Compound, Space group, System, Theory, Remark, Zero-phonon line for hole capture in charge state -1 [eV], "Relaxation energy E_rel (hole capture, initial charge -1) [eV]", Average phonon energy ⟨ħω⟩ for hole trapping at a defect of charge -1 [meV], Lower bound on the electron–phonon coupling strength (Huang–Rhys S) for hole capture at defect charge -1, Classical NMP hole-capture barrier (initial charge state -1) [eV], PL peak position for radiative hole capture by the -1 charge state [eV]
lanthanum yttrium rhodium oxide La2YRhO6, No. 14, Rh_Y center, r2SCAN with HSE06 band edges, further charges may be stable, 2.10, 0.67, 40, 16.7, 0.76, 1.43